{"formula": "Ga(C2H4)(C2H5)2 + HF abstraction channel of the gas-phase F + Ga(C2H5)3 reaction", "xc": "ωB97X-D3(BJ)", "Hirshfeld charge q(Ga) in the first product [e]": 0.42, "F–H internuclear separation for the new bond in the second-listed product [angstrom]": 0.93, "Mayer bond order between the newly bonded F and H atoms in the second product": 0.97, "Hirshfeld partial charge q(F) in the second product [e]": -0.22}